Calculations on spinel CdAl$_{2}$O$_{4}$ (start: r²SCAN, carriers: electrons) with G0W0@r2SCAN, with spin-orbit coupling where it matters, averaged at 300 K, over all directions yield an average electron effective mass (G0W0) of 0.34 m_e.
With PBEsol, from the optical spectrum, we obtain for CdIn in No. 221 (wavelength: 633, thickness: 10) a Drude plasma energy ħω_p of 10.10 eV.
Calculations on a (01$\bar{1}$1)-oriented surface of Co$_{2}$Al$_{2}$Si in No. 164 (non-spin-polarized) with DFT (r2SCAN) yield a surface formation energy of 1.99 J m⁻².
Calculations on a (0 0 1)-oriented surface of Ag$_{3}$Br in No. 139 with r2SCAN+rVV10 yield a surface formation energy of 0.15 J m⁻².
With r2SCAN with the gap of HSE06, with independent particles, we obtain for Sr$_{2}$In$_{3}$GaAs$_{4}$ in No. 156 an extinction coefficient k of the film at 365 nm of 2.53 and a Re(ñ) of the film at 365 nm of 3.97.
Calculations on In2Si2O7 in C2/m (temperature: 300) with DFT (r2SCAN) yield a highest principal lattice thermal conductivity (LTC) at 300 K from an r2SCAN phonon BTE calculation of 10.83 W m⁻¹ K⁻¹, an isotopically pure average lattice thermal conductivity at 300 K (r2SCAN, BTE) of 9.28 W m⁻¹ K⁻¹, a fractional four-phonon contribution to the inverse lifetime of heat-carrying phonons at 300 K from Boltzmann transport theory at the r2SCAN level of 11.6 %, a MFP below which phonons contribute 50% of κ$_{lat}$ at 300 K (r²SCAN, BTE) of 57.7 nm, a BTE-calculated LTC along the a axis at 300 K using r2SCAN of 8.99 W m⁻¹ K⁻¹ and a lattice thermal conductivity along the b axis at 300 K (BTE, r2SCAN) of 8.00 W m⁻¹ K⁻¹.
Calculations on the (110) surface of Ti7MnFe16Si8 in Fm-3m with DFT (r2SCAN) yield a surface formation energy of 2.65 J m⁻².
Calculations on Cd$_{2}$InPS$_{2}$ in No. 44 (temperature: 300) with Boltzmann equation in PET-MAD, on a structure that the potential relaxed and DFT didn't yield a proportion of lattice thermal conductivity due to interband phonon tunnelling at 300 K (Boltzmann transport, machine-learned interatomic potential) of 1.00 %, a four-phonon scattering fraction for heat-carrying phonons at 300 K (BTE, MLIP) of 25.0 %, a phonon MFP at 50% of cumulative κ$_{L}$ at 300 K from the Boltzmann transport equation with an MLIP of 207.5 nm, a MLIP lattice thermal conductivity in the a direction at 300 K from the phonon BTE of 13.90 W m⁻¹ K⁻¹, a κ$_{L}$ along b at 300 K (BTE, MLIP) of 12.00 W m⁻¹ K⁻¹ and a lattice thermal conductivity κ$_{L}$ in the c direction at 300 K from the phonon BTE with a machine learning interatomic potential of 12.49 W m⁻¹ K⁻¹.
With r2SCAN+U, we obtain for Na$_{2}$VO$_{3}$ in No. 36 a calculated lowest direct bandgap of 1.41 eV.
With hybrid DFT (HSE06), we obtain for Zr$_{8}$O$_{15}$ in No. 1 a calculated band gap of 1.97 eV.
Calculations on La$_{4}$RuCI$_{2}$ in No. 164 with DFT (r2SCAN) yield a magnetic moment of 0.00 Bohr magnetons per atom.
With DFT (r2SCAN), we obtain for a (10$\bar{1}$1)-oriented surface of HfTaCN in No. 164 a surface formation energy of 2.57 J m⁻².